Calculated properties

crystal  space group  system  theory  remark  result
MoSeTe  -  sheet, -3% uniaxial strain along a shortest lattice vector  DFT (PBE)  -  E_strain 9.939 meV atom⁻¹; 2D uniaxial stress σ (positive in tension) -3.144 N/m
ordered Cd₀.₅Zn₀.₅O  P3m1  -0.5% biaxial strain in the (0001) plane  DFT (PBEsol)  -  E_strain 0.366 meV atom⁻¹; average in-plane stress (tensile positive) -0.708 GPa
PtIrGe₂  Pmc2₁  +1.6% biaxial strain in the (001) plane  PET-OMat-S (machine-learned potential)  -  E_strain 5.204 meV atom⁻¹; average in-plane stress (tensile positive) 3.068 GPa
Sc₂GaN₃  Immm  +3.6% uniaxial strain along [100]  DFT (LDA)  -  E_strain 16.31 meV atom⁻¹; applied uniaxial stress (σ > 0 for tension) 13.48 GPa
PbCdBr4  -  sheet, +0.5% biaxial strain in its plane  PET-OMAD-S+D3(BJ) (machine-learned potential)  -  E_strain 0.201 meV atom⁻¹; mean in-plane 2D stress (positive = tensile) 0.131 N/m
wurtzite AlN  P63mc  +1.5% biaxial strain in the (0001) plane  MEAM (force field)  -  E_strain 4.918 meV atom⁻¹; average in-plane stress (tensile positive) 4.756 GPa
Cu3Ag3Sn2  P4mm  -4.5% biaxial strain in the (001) plane  MACE-MPA-0 (machine-learned potential)  -  E_strain 9.488 meV atom⁻¹; average in-plane stress (tensile positive) -1.628 GPa
GaAl4As5  Cm  -2% uniaxial strain along [001]  GFN1-xTB (tight binding)  -  E_strain 2.662 meV atom⁻¹; applied uniaxial stress (σ > 0 for tension) -1.914 GPa
PtNiGeSi  Pmn2₁  +2.4% biaxial strain in the (100) plane, other dimensions held  DFT (LDA)  -  E_strain 17.62 meV atom⁻¹; average in-plane stress (tensile positive) 8.010 GPa
BaSrHfTiO₆  Pmmm  +2% biaxial strain in the (100) plane, other dimensions held  DFT (r2SCAN)  -  E_strain 13.68 meV atom⁻¹; average in-plane stress (tensile positive) 7.812 GPa
ZnTe  -  +1% biaxial strain in the (001) plane, other dimensions held  r²SCAN+D3(BJ)  -  E_strain 1.440 meV atom⁻¹; average in-plane stress (tensile positive) 1.127 GPa
Mg₂SnSiO₆  R3  +3.6% uniaxial strain along [0001], other dimensions held  DFT (PBE)  -  E_strain 9.544 meV atom⁻¹; applied uniaxial stress (σ > 0 for tension) 8.389 GPa
ZrMo₅N₆  C2/m  -0.8% biaxial strain in the (001) plane  PET-OMAD-S (machine-learned potential)  -  E_strain 2.222 meV atom⁻¹; average in-plane stress (tensile positive) -4.490 GPa
Fe7Co5Ni2  Cmmm  +4.5% shear strain between [100] and [001]  MEAM (force field)  -  E_strain 10.88 meV atom⁻¹; stress in shear 6.662 GPa
GaPO₄  I4̄  +1.2% uniaxial strain along [110]  DFT (LDA)  -  E_strain 0.163 meV atom⁻¹; applied uniaxial stress (σ > 0 for tension) 0.329 GPa
Sc₂GeSb₂Se₇  P3̄m1  +0.75% biaxial strain in the (0001) plane  rev-vdW-DF2  -  E_strain 0.823 meV atom⁻¹; average in-plane stress (tensile positive) 0.723 GPa
TiO2  P3121  +1% uniaxial strain along [11-20], other dimensions held  rigid-ion Morse (force field)  -  E_strain 0.708 meV atom⁻¹; applied uniaxial stress (σ > 0 for tension) 1.191 GPa
MgSnCSe  R3m  -2.4% uniaxial strain along [11-20]  rSCAN  -  E_strain 3.361 meV atom⁻¹; applied uniaxial stress (σ > 0 for tension) -2.125 GPa
ordered Ta₀.₆Nb₀.₄C  C2/m  +2.4% biaxial strain in the (001) plane  PET-OMat-S (machine-learned potential)  -  E_strain 22.93 meV atom⁻¹; average in-plane stress (tensile positive) 13.18 GPa
Hg2SSe  P3m1  -2% biaxial strain in the (0001) plane  SevenNet-0 (machine-learned potential)  -  E_strain 4.987 meV atom⁻¹; average in-plane stress (tensile positive) -1.383 GPa
HfZr₂Nb₂N₅  R3m  -0.5% uniaxial strain along [0001]  MACE-MPA-0 (machine-learned potential)  -  E_strain 0.210 meV atom⁻¹; applied uniaxial stress (σ > 0 for tension) -1.142 GPa
ScPb₂TaO₆  Amm2  +1.2% biaxial strain in the (010) plane  SevenNet-l3i5 (machine-learned potential)  -  E_strain 2.518 meV atom⁻¹; average in-plane stress (tensile positive) 2.315 GPa
beta-NaS  P6₃/mmc  +2% biaxial strain in the (0001) plane  CHGNet 0.3.0 (machine-learned potential)  -  E_strain 1.822 meV atom⁻¹; average in-plane stress (tensile positive) 0.643 GPa
Ti8CN3  P2/m  +4.5% uniaxial strain along [010], other dimensions held  GFN1-xTB (tight binding)  doubtful: it relaxed to a cell whose proportions differ from the given one's by over 8%  E_strain 21.74 meV atom⁻¹; applied uniaxial stress (σ > 0 for tension) 11.30 GPa
Fe3Co2Ni  Cmmm  +1.5% biaxial strain in the (010) plane, other dimensions held  EAM (force field)  doubtful: it relaxed to a cell whose proportions differ from the given one's by over 8%  E_strain 6.100 meV atom⁻¹; average in-plane stress (tensile positive) 5.507 GPa
ordered Mg₀.₂₅Zn₀.₇₅O  Pmm2  +1.5% biaxial strain in the (001) plane  MACE-MPA-0+D3(BJ) (machine-learned potential)  -  E_strain 1.433 meV atom⁻¹; average in-plane stress (tensile positive) 1.235 GPa
ZrTiO4  Pc  +1.5% uniaxial strain along [100], other dimensions held  DFT (PBEsol)  -  E_strain 2.345 meV atom⁻¹; applied uniaxial stress (σ > 0 for tension) 5.112 GPa
Ag3AuCu2Sn2  Amm2  -0.75% biaxial strain in the (001) plane  DFT (PBE)  doubtful  E_strain 0.409 meV atom⁻¹
Ta₃AlC₂ MAX phase  -  +1.2% biaxial strain in the (0001) plane  MACE-MPA-0 (machine-learned potential)  -  E_strain 5.370 meV atom⁻¹; average in-plane stress (tensile positive) 5.366 GPa
MnFePtNi  Pmm2  -1.5% biaxial strain in the (001) plane, other dimensions held  MACE-MPA-0 (machine-learned potential)  -  E_strain 8.695 meV atom⁻¹; average in-plane stress (tensile positive) -7.239 GPa
ordered GeS₀.₅Se₀.₅  -  sheet, +2% uniaxial strain in its plane, at right angles to a shortest lattice vector  DFT (PBE)  -  E_strain 0.314 meV atom⁻¹; 2D uniaxial stress σ (positive in tension) 0.123 N/m
AuAlTe₂  P3m1  -1.2% biaxial strain in the (0001) plane  MACE-MPA-0 (machine-learned potential)  -  E_strain 1.602 meV atom⁻¹; average in-plane stress (tensile positive) -0.686 GPa